Formula & Symmetry & Functional & Result \\
\hline
Ni$_{4}$CuAl & P$\bar{1}$, No. 2 & r²SCAN & field gradient Vzz (Cu) 1.79 ×10²¹ V/m²; field gradient's asymmetry (Cu) 0.53; quadrupole coupling size (Cu) 9.52 MHz; highest NQR line (Cu) 4.98 MHz; field gradient Vzz (Al) -0.76 ×10²¹ V/m²; field gradient's asymmetry (Al) 0.34 \\
titanium aluminide & Pnma, No. 62 & r²SCAN & field gradient Vzz (Ti) -2.95 ×10²¹ V/m²; field gradient's asymmetry (Ti) 0.04; quadrupole coupling size (Ti) 17.6 MHz; highest NQR line (Ti) 3.78 MHz; field gradient Vzz (Al) 1.44 ×10²¹ V/m²; field gradient's asymmetry (Al) 0.45 \\
RbGeSbTe3 & P21/m & r²SCAN+rVV10 & field gradient Vzz (Rb) -2.33 ×10²¹ V/m²; field gradient's asymmetry (Rb) 0.70; quadrupole coupling size (Rb) 7.54 MHz; highest NQR line (Rb) 4.07 MHz; field gradient Vzz (Ge) -6.84 ×10²¹ V/m²; field gradient's asymmetry (Ge) 0.21 \\
C$_{10}$H$_{11}$ClO$_{4}$S & P2$_{1}$, No. 4 & r²SCAN+rVV10 & field gradient Vzz (S) 7.99 ×10²¹ V/m²; field gradient's asymmetry (S) 0.13; quadrupole coupling size (S) 13.4 MHz; highest NQR line (S) 6.72 MHz; field gradient Vzz (Cl) 36.3 ×10²¹ V/m²; field gradient's asymmetry (Cl) 0.00 \\